Calculations on the reaction Hf(cyclo[CCHCHCHCH])(N(CH3)2)3* → Hf(N(CH3)2)3* + cyclo[CCHCHCHCH]* on Hf/N-terminated HfN(100) with r2SCAN+rVV10//rev-vdW-DF2 (remark: this method puts whole depositions too far uphill; an adsorbate's ring lies on the surface, and has nearly left its metal) yield a ΔE_rxn (species adsorbed separately) of 0.51 eV.

Calculations on bond scission in adsorbed C₂H₂ to give 2 CH* on the Co/Si-terminated surface of CoSi₂(110) with RPBE//rev-vdW-DF2 (remark: not checked against measurements) yield a ΔE_rxn (species adsorbed separately) of 0.19 eV.

With r2SCAN+rVV10//rev-vdW-DF2, we obtain for the loss of one H atom from adsorbed CNH to the Al/Ru-terminated RuAl(110) surface, leaving CN* and H* (remark: not checked against measurements; the slab's lower magnetic state isn't used) a ΔE_rxn (species adsorbed separately) of -0.35 eV.

With r2SCAN+rVV10//rev-vdW-DF2, we obtain for adsorbed SiH₄ → adsorbed SiH₃ + adsorbed H on Ru(0001) bearing 3.1 Me-amd ligands per nm² (1.59 nm² cell, Me-amd: N,N'-dimethylacetamidinate) (remark: not checked against measurements; an adsorbed state may be short-lived; it may split as it lands) a ΔE_rxn (species adsorbed separately) of -0.73 eV.

Calculations on the reaction O-Zr(C5H5)(NMe2)2* + OH → O-Zr(C5H5)(NMe2)(NMeCH2)* + H2O (hydrogen abstraction by a radical; following O-H* + ZrCp(NMe2)3 → O-Zr(C5H5)(NMe2)2* + HNMe2; the grafted Zr is bonded to one O of the surface) on α-cristobalite SiO₂(101) with a single-silanol surface concentration of 4.9 × 10¹⁴ cm⁻² (1.63 nm² cell) with RPBE//r2SCAN+rVV10 (remark: not checked against measurements) yield a reaction energy after byproduct desorption, relative to the separated reactants of -1.37 eV.

Calculations on adsorbed NH₃ reacting with adsorbed F to give adsorbed NH₂ plus adsorbed HF on the ZrSi₂(021) surface (axes c < a < b) terminated by Si with optB88-vdW//rev-vdW-DF2 (remark: not checked against measurements) yield a ΔE_rxn (species adsorbed separately) of 0.56 eV.

Calculations on the ligand dissociation step Al(CH₃CH(CH₂)CH₃)Cl_ads → AlCl_ads + CH₃CH(CH₂)CH₃_ads on the Al-terminated NiAl(100) slab with r2SCAN+rVV10//rev-vdW-DF2 (remark: this method puts whole depositions too far uphill) yield a ΔE_rxn (species adsorbed separately) of -0.57 eV.

Calculations on the reaction Zn-O + NH3 → Zn-NH2 + H-O of one molecule with one Zn-O bond in amorphous-phase ZnSnO₃ (lowest found in a search over such bonds) with PBE0-D3(BJ) on r2SCAN+rVV10 geometries (remark: the same calculation in r2SCAN+rVV10 missed its lab check on reaction energies; a learned potential made the glass; the search is unsure in glasses with a metal; the attacked bond doesn't fully break; includes a lasting rearrangement of the glass) yield a reaction energy relative to the gas-phase molecule and the pristine glass (negative = exothermic) of 0.30 eV.

Calculations on the dissociation of adsorbed NH₃ into adsorbed NH₂ and H on PF₃-precovered Ir(111) (2.9 PF₃ per nm²) (1.03 nm² cell) with RPBE//rev-vdW-DF2 (remark: not checked against measurements) yield a ΔE_rxn (species adsorbed separately) of 0.58 eV.

With optB88-vdW//rev-vdW-DF2, we obtain for bond scission in adsorbed C₂H₅ yielding C₂H₄* + H* on the Si/Ti-terminated (131) plane of the C54 polymorph of TiSi₂ (Miller indices for a < b < c) (remark: not checked against measurements) a ΔE_rxn (species adsorbed separately) of 0.18 eV.

With r2SCAN on r2SCAN+rVV10 geometries, we obtain for the reaction Zr-O + HBr → Zr-Br + H-O of one molecule with one Zr-O bond in amorphous Zr2Al2O7 (at one 2.03 Å bond picked for a low transition state, with the attacked Zr bonded to 7 O, and the leaving O to 1 Al and 2 Zr at angles of 104° and 129° to the bond) (remark: the same calculation in r2SCAN+rVV10 missed its lab check on reaction energies; a learned potential made the glass; other bonds change too; the search is unsure in glasses with a metal; the molecule falls apart with no barrier; the attacked bond doesn't fully break) a reaction energy relative to the gas-phase molecule and the pristine glass (negative = exothermic) of 0.83 eV.

Calculations on the etch step (*N)2(*NH)SiF + HF(g) + HF(g) → (*N)(*NH)SiF2 + *NH + HF(g) (HF breaking the Si-N back bond (to *N), with a second HF as the proton's relay) on amorphous Si₃N₄ surface bearing 4.3 fluorine atoms and 4.3 NH groups per square nanometer (at the Si that starts bonded to F at 1.59, N at 1.69, N at 1.80 and N at 1.84 Å, whose 1.80 Å bond breaks, 1.16 nm² cell) with HSE06-D3(BJ)//r2SCAN+rVV10 (remark: not checked against measurements; a ligand bridges two atoms, which the equation doesn't show; its edge-sharing tetrahedra may be unusually reactive; one patch of a glass that a learned potential made; one site of one small amorphous model; the surface is metastable, as it has a lower form) yield a reaction energy ΔEr (free reactants → free products) of -0.28 eV.